Calculations on MnCoFe2Pt4Pd2Ni2 [Pm] with OFR2 (remark: doubtful: it includes the strain energy of another functional's geometry) yield an energy of formation of -0.09 eV per atom.

With DFT (LDA), we obtain for VNiGa [I4mm] a density of states within about 0.2 eV of the Fermi level of 0.697 states/eV per atom and a mean Fermi velocity of 2.802 10⁵ m/s.

With r2SCAN+SOC, we obtain for the (001) surface of LaSn [Cmcm] (13.2 Å film) a density of states within about 0.2 eV of the Fermi level of 0.690 states/eV per atom.

Calculations on Cr8B3C [P422] with SevenNet-l3i5 (machine-learned potential) yield a transverse speed of sound in a polycrystal of 4.279 km/s and an elastic Debye temperature of 676.6 K.

With DFT-HSE06, we obtain for the (110) surface of Mg2NF [I41/amd] (5.9 Å film) an electron affinity of 2.57 eV.

With PBEsol+DMFT, we obtain for S-site O in CoSeS [P213] (substituted fraction x = 1/8) a largest lasting moment of a d shell in the paramagnet of 0.862 μB and a largest instantaneous moment of a d shell of 1.556 μB.

With r2SCAN+SOC, we obtain for a neutral Ca vacancy in SrCa2Au [P4/mmm] (simulation box of 32 atoms) a density of states within about 0.4 eV of the Fermi level of 0.836 states/eV per atom.

With MACE-MPA-0 (machine-learned potential), we obtain for a neutral Y antisite on the Rh site in Y2Ir3Rh [R-3m] (relative to the pure elements, supercell of 24 atoms) a defect formation energy of 1.90 eV.

Calculations on Mg substituting for Ca (16-fold site) in Ca3Pt2Ga9 [C2/m] (1 in 6) with DFT-r2SCAN yield a density of states within about 0.4 eV of the Fermi level of 0.285 states/eV per atom.

With DFT-HSE06, we obtain for Ti8Pb3SiN4 [R-3m] a computed band gap of 0.00 eV.

With SCAN, we obtain for B2NP(110) surface [Pmc21] (7.5 Å slab) an electron affinity of 4.03 eV.

With DFT-PBEsol, we obtain for Ge-site Sn (site 2 of 3) in Ca2Pt3NiGe4 [C222] (substituted fraction x = 1/12) a density of states within about 0.4 eV of the Fermi level of 0.515 states/eV per atom.

Calculations on HfZrTaS6 [P312] with r2SCAN+D3(BJ) yield an energy of formation of -1.64 eV per atom.

With DFT-r2SCAN, we obtain for C-site O (site 2 of 3) in Ti6C5F [C2/m] (substituted fraction x = 1/20) a lattice constant a of 5.366 Å, a lattice constant b of 9.255 Å, a lattice constant c of 5.338 Å, a mean distance from the doped site to its 6 nearest neighbours of 2.201 Å and a change in volume per atom of -0.124 %.

Calculations on Sc3In3Ga2N8 [Cm] with r2SCAN+D3(BJ)+SOC yield a computed widest gap near the Fermi level of 1.661 eV and a computed gap between filled and empty levels of 1.661 eV.

Calculations on Ag2In2Te3Se [Pc] with PET-OMat-S (machine-learned potential) yield a bulk modulus of 37 GPa.

Calculations on a neutral H interstitial in In4Se3S [P3m1] (simulation box of 32 atoms) with r2SCAN+D3(BJ) (remark: doubtful: the moment doesn't fit the electron count, so bands are partly filled on this k-mesh) yield a computed widest gap near the Fermi level of 0.635 eV and a computed gap between filled and empty levels of 0.000 eV.

Calculations on the (110) surface of AgAl3 [P4/nmm] (8.1 Å film) with DFT-r2SCAN yield a density of states within about 0.2 eV of the Fermi level of 0.415 states/eV per atom.

Calculations on Ta2MoSi2(100) surface [P4/mbm] (9.8 Å slab) with r2SCAN+SOC yield a work function of 4.50 eV.

With DFT-PBEsol, we obtain for Li-site Mg in LiCN [Pnma] (substituted fraction x = 1/16) a net spin moment of the cell of 1 μB and a largest spin moment on one atom of 0.046 μB.

Calculations on Bi-site Pb (site 2 of 2) in CsBi2Br7 [P-1] (substituted fraction x = 1/8) with DFT-HSE06 yield a substitution energy of 0.86 eV.

Calculations on a thin film exposing the (110) face of BeGeN2 (~7 Å thick, indexed on the ordered crystal's axes) with HISS+SOC yield a computed band gap of 3.75 eV.

Calculations on a neutral Zr vacancy in Zr2Co2Al [Immm] (simulation box of 30 atoms) with DFT-r2SCAN yield a density of states within about 0.4 eV of the Fermi level of 0.812 states/eV per atom.

With DFT (LDA), we obtain for SrS3(100) surface [P-421m] (16.6 Å slab) (remark: doubtful: it includes the strain energy of another functional's geometry) a surface energy of 0.52 J/m².